Calculated properties

PBE run on Al₂B₂N₃P (Amm2, no. 38) finished: cell length a = 3.020 angstrom, b-axis lattice constant = 6.007 angstrom, lattice constant c = 8.882 angstrom, density = 3.062 g/cc, mean nearest-neighbour distance = 1.780 angstrom
PBE+U run on CdNiCr₂O₆ (P1, no. 1) finished: formation enthalpy = -1.71 eV atom⁻¹